Calculated properties

Within DD-RSH-CAM, Ca₃Al₃N₅ [P1̄, #2] is found to have a computed excess of the least direct gap over the band gap by DD-RSH-CAM of 0.16 eV. PrGaTe2 [P21/m] was studied in DD-RSH-CAM (remark: 4f levels left out), where its computed excess of the least direct gap over the band gap by DD-RSH-CAM equals 0.10 eV. Within DD-RSH-CAM with spin-orbit coupling, CdAlSbTe [Pmm2, #25] is found to have a computed excess of the least direct gap over the band gap by DD-RSH-CAM of 0.10 eV. Within DD-RSH-CAM with spin-orbit coupling, Ca2PbSi3O9 [P-1] is found to have a computed excess of the least direct gap over the band gap by DD-RSH-CAM of 0.00 eV. Within DD-RSH-CAM with spin-orbit coupling, AgCuAl₂Te₄ [I4̄, #82] is found to have a computed excess of the least direct gap over the band gap by DD-RSH-CAM of 0.00 eV. Within DD-RSH-CAM with spin-orbit coupling, ScGaO₃ [R3̄, #148] is found to have a computed excess of the least direct gap over the band gap by DD-RSH-CAM of 0.09 eV. Within DD-RSH-CAM with spin-orbit coupling, LiBa2Al(CN2)4 [P212121] is found to have a computed excess of the least direct gap over the band gap by DD-RSH-CAM of 0.16 eV. HfO2 [Pca21] was studied in DD-RSH-CAM with spin-orbit coupling, where its computed excess of the least direct gap over the band gap by DD-RSH-CAM equals 0.30 eV. Within DD-RSH-CAM with spin-orbit coupling, ZnZrCl6 [P-31c] is found to have a computed excess of the least direct gap over the band gap by DD-RSH-CAM of 0.00 eV. Within DD-RSH-CAM with spin-orbit coupling, Cu₂B₂Se₃S [C2, #5] is found to have a computed excess of the least direct gap over the band gap by DD-RSH-CAM of 0.00 eV. Within DD-RSH-CAM with spin-orbit coupling, SrCdZn₂S₄ [I4̄2m, #121] is found to have a computed excess of the least direct gap over the band gap by DD-RSH-CAM of 0.00 eV. rock-salt KBr [Fm-3m] was studied in DD-RSH-CAM with spin-orbit coupling, where its computed excess of the least direct gap over the band gap by DD-RSH-CAM equals 0.00 eV. Zn₂AlO₂N [Cmc2₁, #36] was studied in DD-RSH-CAM with spin-orbit coupling, where its computed excess of the least direct gap over the band gap by DD-RSH-CAM equals 0.00 eV. HgCd₃Te₄ [P4̄3m, #215] was studied in DD-RSH-CAM with spin-orbit coupling, where its computed excess of the least direct gap over the band gap by DD-RSH-CAM equals 0.00 eV. Within DD-RSH-CAM with spin-orbit coupling, δ-RbPbI₃ is found to have a computed excess of the least direct gap over the band gap by DD-RSH-CAM of 0.07 eV. Within DD-RSH-CAM with spin-orbit coupling, Zn2TeS [I-42d] is found to have a computed excess of the least direct gap over the band gap by DD-RSH-CAM of 0.00 eV. Within DD-RSH-CAM with spin-orbit coupling, Mg₅ZnO₆ [C2/m, #12] is found to have a computed excess of the least direct gap over the band gap by DD-RSH-CAM of 0.24 eV. Within DD-RSH-CAM with spin-orbit coupling, zinc-blende ZnSe [F-43m] is found to have a computed excess of the least direct gap over the band gap by DD-RSH-CAM of 0.00 eV. Within DD-RSH-CAM with spin-orbit coupling, Mg3ZnS4 [P-43m] is found to have a computed excess of the least direct gap over the band gap by DD-RSH-CAM of 0.00 eV. Within DD-RSH-CAM, Mg₂VN₃ [Cmc2₁, #36] is found to have a computed excess of the least direct gap over the band gap by DD-RSH-CAM of 0.39 eV. Within DD-RSH-CAM with spin-orbit coupling, β-Ga2O3 [C2/m] is found to have a computed excess of the least direct gap over the band gap by DD-RSH-CAM of 0.00 eV. Within DD-RSH-CAM with spin-orbit coupling, SrAl₄O₇ [C2/c, #15] is found to have a computed excess of the least direct gap over the band gap by DD-RSH-CAM of 0.00 eV. Within DD-RSH-CAM with spin-orbit coupling, Hg₂GeSe₄ [I4̄, #82] is found to have a computed excess of the least direct gap over the band gap by DD-RSH-CAM of 0.00 eV. Within DD-RSH-CAM with spin-orbit coupling, baddeleyite-type NbON [P2₁/c, #14] is found to have a computed excess of the least direct gap over the band gap by DD-RSH-CAM of 0.14 eV. Y₃ScO₆ [R3̄, #148] was studied in DD-RSH-CAM with spin-orbit coupling, where its computed excess of the least direct gap over the band gap by DD-RSH-CAM equals 0.00 eV. Within DD-RSH-CAM with spin-orbit coupling, Zn₂SiTe₄ [I4̄, #82] is found to have a computed excess of the least direct gap over the band gap by DD-RSH-CAM of 0.14 eV. Cu₂InAlSeS₃ [P1, #1] was studied in DD-RSH-CAM with spin-orbit coupling, where its computed excess of the least direct gap over the band gap by DD-RSH-CAM equals 0.00 eV. Within DD-RSH-CAM with spin-orbit coupling, RaY₂F₈ [C2/m, #12] is found to have a computed excess of the least direct gap over the band gap by DD-RSH-CAM of 0.00 eV. Within DD-RSH-CAM, NaLi₃(NH₂)₄ [I4̄, #82] is found to have a computed excess of the least direct gap over the band gap by DD-RSH-CAM of 0.16 eV. Within DD-RSH-CAM with spin-orbit coupling, CsRbSe₅ [P2₁2₁2₁, #19] is found to have a computed excess of the least direct gap over the band gap by DD-RSH-CAM of 0.01 eV. Within DD-RSH-CAM, Nd3Ga3Al2SnO14 [P321] (remark: 4f levels left out) is found to have a computed excess of the least direct gap over the band gap by DD-RSH-CAM of 0.09 eV. layered perovskite Sr₂TiO₄ was studied in DD-RSH-CAM with spin-orbit coupling, where its computed excess of the least direct gap over the band gap by DD-RSH-CAM equals 0.21 eV.